DFT results

Compound; Space group; Functional; Density of states at the Fermi level [per eV per atom]
tetragonal TiTe; I41md, #109; r2SCAN meta-GGA; 0.16
rhombohedral SrPdCu2Ga4; R-3m, #166; r2SCAN meta-GGA; 0.32